Computed values

Q: What does r²SCAN give for a neutral Cs vacancy in Cs2LuAgBr6 [Fm-3m] (30-atom cell)?
A: The average outward displacement of the defect's nearest neighbors is 0.081 Å and the greatest distance moved by any host atom is 0.164 Å.

Task: estimate the MS-B86bl result for a N substitutional on B (N_{B}) in B₄Rh₄Y [P4₂/nmc] (substituted fraction x = 1/16).
Answer: density of electronic states g(E) within roughly 0.4 eV on either side of the Fermi level 0.377 states/eV per atom

Task: estimate the GGA-PBEsol result for a neutral Ge-on-Pt antisite defect (Ge_{Pt}) in a sheet of Ge₂PtS₂Te₂ (supercell size: 35 atoms).
Answer: ionisation energy 5.63 eV

Q: What does DFT-LDA give for AsLi₂PSr₂ [Pmc2₁] (remark: doubtful: it includes the strain energy of another functional's geometry)?
A: The ΔH_mix relative to LiSrAs (Pnma) and LiSrP (Pnma) is 2.811 meV atom⁻¹.

Task: estimate the r²SCAN result for a neutral missing Al atom (v_{Al}) (next to 3 Al, 4 Pt and 3 Ru) in Al₄NiPt₄Ru₃ [Cm] (supercell size: 36 atoms).
Answer: average outward displacement of the defect's nearest neighbors -0.124 Å and greatest distance moved by any host atom 0.574 Å

Task: estimate the GGA-PBEsol result for HfFeRhAl [F-43m].
Answer: density of electronic states g(E) within roughly 0.2 eV on either side of the Fermi level 0.096 states/eV per atom, polycrystalline shear modulus in the Voigt-Reuss-Hill approximation 109.0 GPa, E_Hill 277.1 GPa, elastic stiffness coefficient c11 353.5 GPa, elastic stiffness coefficient c12 125.8 GPa and elastic stiffness coefficient c44 105.9 GPa

Q: What does r²SCAN give for a neutral Sr vacancy in SrRh4P3 [P4/mmm] (32-atom cell)?
A: The average outward displacement of the defect's nearest neighbors is -0.001 Å and the greatest distance moved by any host atom is 0.012 Å.

Q: What does r²SCAN+D3(BJ) give for Sb₂SeTe₂ [P2₁/m]?
A: The lattice constant a is 7.292 Å, the lattice parameter b is 4.200 Å and the c-axis length is 10.48 Å.